Calculated properties

PW91 gives CuKNb2O6 [R32] a hole conductivity effective mass (directional harmonic mean) of 3.759 m_0.
PBEsol predicts that a Cu dopant on an Au site (next to 6 Ga and 3 Mg) in AuGaMg [P31m] (1 in 9) has an electronic density of states near the Fermi level (within about 0.4 eV) of 0.292 states/eV per atom.
PBEsol predicts that the (110) surface of AgCoAl [I4mm] (12.2 Å film) has a workfunction of 4.69 eV.
PBEsol gives a neutral C monovacancy in CHf4N3 [Pm-3m] (32-atom cell) an electronic density of states near the Fermi level (within about 0.4 eV) of 0.319 states/eV per atom.
MACE-MPA-0 (machine-learned potential) gives B2GaP3 [Cmc21] a formation energy per atom of -0.21 eV per atom.
r2SCAN predicts that a GeO4Si(100) slab [Cmmm] (15.2 Å film) has an average nearest-neighbour interatomic distance of 1.778 Å, a distance between the top and bottom atomic planes of the slab of 14.68 Å and a min. internuclear distance of 1.682 Å.
PBEsol gives a Sn dopant on a P site in O5PTa [C2/c] (1 in 4) a cell spin magnetic moment of 1 Bohr magnetons and a maximum local spin moment of 0.097 Bohr magnetons.
PBEsol predicts that the (001) surface of W [Pm-3n] (3.1 Å film) has a workfunction of 4.37 eV. In the lab, W (Im-3m) shows a work function of 4.5 eV (single crystal, (001) face, photoemission).
r2SCAN+D3(BJ) predicts that Ge3Hf3N8 [Imm2] has a calculated largest spacing between adjacent energy levels near the Fermi level of 1.264 eV and a calculated highest occupied to lowest unoccupied eigenvalue gap of 1.264 eV.
PBE gives a Ga dopant on a Si site in C2SiW [P63mc] (1 in 8) a substitution energy E_sub of 1.05 eV.
PBEsol predicts that an O dopant on a C site in CNZr2 [P4/mmm] (1 in 8) has an electronic density of states near the Fermi level (within about 0.4 eV) of 0.272 states/eV per atom.
r2SCAN gives an Al dopant on a Si site (site 2 of 3) in C2SiTa [P3m1] (1 in 12) (remark: doubtful) an electronic density of states near the Fermi level (within about 0.4 eV) of 0.209 states/eV per atom.
PET-MAD-S 1.6 (machine-learned potential) predicts that C5Hf6 [C2/m] has a formation energy per atom of -1.08 eV per atom.
AM05 gives an Al dopant on a Ga site (next to 1 N) in Ga2NP [P3m1] (1 in 18) (remark: doubtful) an electronic density of states near the Fermi level (within about 0.4 eV) of 0.068 states/eV per atom.
PBE gives GeSiCSn [Pm] an electronic density of states near the Fermi level (within about 0.4 eV) of 0.110 states/eV per atom.
rev-vdW-DF2 predicts that a Sb dopant on a Sn site in Se6Sn2Ta [P-3m1] (1 in 8) has an electronic density of states near the Fermi level (within about 0.4 eV) of 0.304 states/eV per atom.
PET-OMAD-S (machine-learned potential) gives Nb2AsP [Imm2] (remark: without LO-TO splitting) a highest optical phonon frequency at Γ of 361 cm^-1.
PBE+D3 predicts that a Cd2Se3TeZn2(010) slab [Cm] (4.2 Å film) (remark: doubtful: it includes the strain energy of another functional's geometry) has a surface energy per unit area of 0.33 J/m2.
PBE gives a sheet of SnGe2Sb6Te12 a formation energy per atom of -0.12 eV per atom.
r2SCAN predicts that neutral interstitial He in Ga4InN5 [I-4] (30-atom cell) has a calculated largest spacing between adjacent energy levels near the Fermi level of 1.605 eV and a calculated highest occupied to lowest unoccupied eigenvalue gap of 1.605 eV. When In0.20Ga0.80N (alloy, P63mc) is measured, the band gap is 2.4 eV (film, 298 K, n-type, corrected for Fermi energy using interpolated electron mass, resonant Raman scattering).
PBEsol gives RhRu3 [Pmmn] an electronic density of states near the Fermi level (within about 0.2 eV) of 1.003 states/eV per atom.
EAM (force field) gives Fe2PdPt [Pmmm] a Hill shear modulus of 57.69 GPa, a Young's modulus (Voigt–Reuss–Hill average) of 156.9 GPa, a Poisson's ratio (Voigt–Reuss–Hill average) of 0.360, a longitudinal sound velocity v_l (polycrystalline) of 4.475 km s⁻¹, a v_t (polycrystal) of 2.091 km s⁻¹ and a Debye temperature from elastic constants of 298.1 K.
HSE06 gives a (10-10) film of TiS (about 8 Å thick, with O for the outermost S) (remark: doubtful: this k-mesh is coarse for a metal) a workfunction of 2.40 eV.
RPBE gives CuAu-ordered AlAs2In [P-4m2] a calculated largest spacing between adjacent energy levels near the Fermi level of 0.995 eV and a calculated highest occupied to lowest unoccupied eigenvalue gap of 0.995 eV.
PBE+D3(BJ) predicts that a freestanding sheet of SSeW [P3m1] (4 layers) has an average nearest-neighbour interatomic distance of 2.453 Å, a vertical distance between the top and bottom atoms of 21.93 Å and an average spacing between adjacent layers of 6.203 Å.
SevenNet-0 (machine-learned potential) predicts that AlIn2O6Y [R3] has an average volume per atom of 12.5 Å3/atom.
PBEsol predicts that GaAl2B2N5 [R3m] has a lattice parameter a of 2.916 Å and a c-axis length of 35.89 Å.
PET-OMAD-S (machine-learned potential) gives a wurtzite AlN(11-20) slab [P63mc] (4.7 Å film) a surface energy per unit area of 2.43 J/m2.
PBE gives a CGe3Si2Sn2(010) slab [Cm] (9.7 Å film) a workfunction of 4.43 eV.
PBE+D3(BJ) gives a freestanding sheet of Sb2SeTe2 [R3m] (1 layer) an energy of cleavage of 0.48 J/m2.
PBEsol predicts that Ni2ZnO4 [I41/a] has a formation energy per atom of -1.03 eV per atom.
r2SCAN gives Al2As5Ga4P [P1] an electron band mass of 0.18 m_0.